Calculated properties

Task: estimate the HSE06+D3 result for HfSnS4 (space group P-3m1, trigonal).
Answer: energy of formation -1.15 eV per atom

Task: estimate the PBEsol result for Zr3PtAl2N (space group Fd-3m, cubic).
Answer: energy of formation -1.27 eV per atom

Task: estimate the HSE06 result for chalcopyrite magnesium germanium phosphide.
Answer: energy of formation -0.39 eV per atom

Task: estimate the r²SCAN result for NbGaSi (space group I41/amd, tetragonal).
Answer: energy of formation -0.48 eV per atom

Task: estimate the r²SCAN result for NaMn2Te3 (space group P63/mmc, hexagonal).
Answer: energy of formation -0.67 eV per atom

Q: What does r²SCAN+rVV10 give for BiTiSbO6 (space group P312)?
A: The energy of formation is -2.15 eV per atom.

Q: What does r²SCAN give for ordered ZnSb1.5As0.5 (space group P21/c, monoclinic)?
A: The energy of formation is -0.12 eV per atom.

Task: estimate the r²SCAN result for Rh2Ga9 (space group I4/m).
Answer: energy of formation -0.25 eV per atom

Task: estimate the r²SCAN result for MnB4 (space group P42/nmc).
Answer: energy of formation 0.19 eV per atom

Task: estimate the r²SCAN result for MgAl4HfN6 (space group Cm, monoclinic).
Answer: energy of formation -1.56 eV per atom

Task: estimate the r²SCAN+U result for MnPtO4 (space group Fdd2, orthorhombic).
Answer: energy of formation -1.27 eV per atom

Q: What does r²SCAN+rVV10 give for BaCaV2O7 (space group Pnma, orthorhombic)?
A: The energy of formation is -3.07 eV per atom.

Task: estimate the PBEsol result for Tc5Si3 (space group I4/mcm, tetragonal).
Answer: energy of formation -0.44 eV per atom

Task: estimate the PBEsol result for NaSc2ZrO2N2 (space group R-3m).
Answer: energy of formation -2.47 eV per atom

Q: What does r²SCAN give for Mn3FeBi4 (space group P-3m1)?
A: The energy of formation is 0.06 eV per atom.

Task: estimate the r²SCAN result for YSiHBrF3 (space group P2/m, monoclinic).
Answer: energy of formation -2.65 eV per atom

Task: estimate the r²SCAN+rVV10 result for Mg2(NO3)(OH)3 (space group P21, monoclinic).
Answer: energy of formation -1.58 eV per atom

Q: What does r²SCAN give for Ti2InN (space group P63/mmc)?
A: The energy of formation is -1.22 eV per atom.

Q: What does r²SCAN give for AlTiO3 (space group R32, rhombohedral)?
A: The energy of formation is -3.16 eV per atom.

Q: What does r²SCAN+rVV10 give for Mg6Nb2Zn (space group P4/nmm, tetragonal)?
A: The energy of formation is 0.01 eV per atom.

Q: What does B3LYP give for NaAl(CN2)2 (space group C2/m)?
A: The energy of formation is -0.52 eV per atom.

Task: estimate the r²SCAN result for YPd3B (space group Pm-3m, cubic).
Answer: energy of formation -0.63 eV per atom

Task: estimate the r²SCAN+U result for TlCuO (space group Cmcm).
Answer: energy of formation -0.58 eV per atom

Task: estimate the r²SCAN+rVV10 result for Pb5InTe4 (space group I4/mmm).
Answer: energy of formation -0.31 eV per atom

Task: estimate the r²SCAN result for Ca6HfO8 (space group Fm-3m, cubic).
Answer: energy of formation -3.35 eV per atom

Task: estimate the r²SCAN+rVV10 result for ErCl3 (erbium chloride) (space group Pnnm, orthorhombic).
Answer: energy of formation -2.68 eV per atom
As measured, ErCl3 (C2/m) has a formation enthalpy of -998.7 kJ/mol (298 K).

Q: What does r²SCAN give for Ag3In4AsS6 (space group R3, rhombohedral)?
A: The energy of formation is -0.55 eV per atom.

Q: What does r²SCAN give for LiOsPt (space group P3m1)?
A: The energy of formation is -0.32 eV per atom.

Task: estimate the r²SCAN+rVV10 result for TlBiSe2 (thallium bismuth selenide) (space group P63/mmc, hexagonal).
Answer: energy of formation -0.50 eV per atom

Task: estimate the r²SCAN+rVV10 result for AgPbBi3Te3 (space group Pm-3m, cubic).
Answer: energy of formation -0.04 eV per atom

Task: estimate the r²SCAN result for Cu7Ge2 (space group P-62m).
Answer: energy of formation 0.09 eV per atom

Q: What does r²SCAN give for ScMg3B8 (space group P6/mmm, hexagonal)?
A: The energy of formation is -0.38 eV per atom.